## CuAl2 (space group I4/mcm), randomly placed Pd atoms on Cu sites, 2.9 per 100 lattice sites, or 9% of the Cu sites
r2SCAN on PBEsol geometries results
rough share of the projected density of states at the Fermi level (on Cu): 49 %
rough share of the projected density of states at the Fermi level (on Al): 44 %
rough share of the projected density of states at the Fermi level (on Pd): 8 %

## cobalt monosilicide (space group P2₁3, #198), anti-site disordering, long-range order parameter S = 0.75 (S = 1 fully ordered, S = 0 fully random), ferromagnetic starting moments
DFT-PBEsol results
rough share of the projected density of states at the Fermi level (on Co): 94 %
rough share of the projected density of states at the Fermi level (on Si): 6 %

## cobalt disilicide (space group Fm3̄m, #225), randomly distributed substitutional Cl on Co sites, defect-to-lattice-site ratio 2.9:100, corresponding to 9% of the cobalt positions
r2SCAN on PBEsol geometries results
remark: many defects may have changed form on relaxing
rough share of the projected density of states at the Fermi level (on Co): 72 %
rough share of the projected density of states at the Fermi level (on Si): 26 %
rough share of the projected density of states at the Fermi level (on Cl): 2 %

## ruthenium (space group P6₃/mmc, #194), randomly distributed substitutional Ti on Ru sites, 3.1 for every 100 atomic sites of the perfect crystal
r2SCAN on PBEsol geometries results
rough share of the projected density of states at the Fermi level (on Ru): 98 %
rough share of the projected density of states at the Fermi level (on Ti): 2 %

## intermetallic Al₃Y (space group P6₃/mmc, #194), anti-site disordering, long-range atomic order 0.75, ordered limit 1, random limit 0
r2SCAN on PBEsol geometries results
remark: the lattice partly rebuilt itself on relaxing
rough share of the projected density of states at the Fermi level (on Y): 67 %
rough share of the projected density of states at the Fermi level (on Al): 33 %

## Ta (space group Im-3m), randomly placed W atoms on Ta sites, 25.0 per 100 lattice sites
r2SCAN on PBEsol geometries results
rough share of the projected density of states at the Fermi level (on Ta): 82 %
rough share of the projected density of states at the Fermi level (on W): 18 %

## rhodium (space group Fm3̄m, #225), randomly distributed substitutional W on Rh sites, 5.8 for every 100 atomic sites of the perfect crystal
r2SCAN on PBEsol geometries results
rough share of the projected density of states at the Fermi level (on Rh): 97 %
rough share of the projected density of states at the Fermi level (on W): 3 %